Calculations on a Ga atom (bonded to 4 O; 3.92 Å from the defect) at an O vacancy holding one H (charge +1; as H on metal; the missing O was bonded to 1 Ga and 3 Zn; nearest metals Ga at 1.8 Å, Zn at 2.3 Å, Zn at 2.4 Å, Zn at 2.5 Å and Zn at 3.6 Å) in amorphous oxide of Ga and Zn in the atomic ratio 1:2 with HSE06 on r2SCAN geometries (remark: such values missed their lab check; a learned potential made the glass) yield a quadrupole coupling C_Q of ⁷¹Ga of -10.1 MHz.